DFT results

With r2SCAN+rVV10//rev-vdW-DF2, we obtain for the reaction Ru(EtCp)(dmpd)* → Ru(EtCp)* + dmpd* on Ru(0001) precovered with 1.3 dmpd per nm² (1.59 nm² cell, dmpd: 2,4-dimethylpentadienyl) (remark: the same calculation in rev-vdW-DF2 missed its lab check on clean surfaces' barriers; any barrier to entering the layer is left out; only an estimate, as no saddle converged) an ETS − E(gas-phase reactant) of -0.41 eV. Calculations on the elementary step NH₃* → NH₂* + H* on CO-covered Mo(110) with 12.5 preadsorbed CO per nm² (in-plane cell area 1.12 nm²) with rev-vdW-DF2 (remark: this method missed its lab check on clean surfaces' barriers; any barrier to entering the layer is left out) yield an ETS − E(gas-phase reactant) of 0.12 eV.